At the HISS level, a nearest-neighbor Y_Hf–Hᵢ pair in monoclinic hafnium oxide (space group P2₁/c) (total magnetization (μB): 1 for q = -1, 0 for q = -2, metastable minimum for q = -1) (remark: one charge is never the lowest (negative U); the pair isn't bound at some charges; such barriers missed their lab check, and real ones can be far lower) shows a classical thermal barrier for electron capture from the 1D configuration-coordinate model, starting charge state -1 of 0.17 eV and a non-radiative electron-capture barrier by Marcus theory, starting from charge state -1 of 0.16 eV.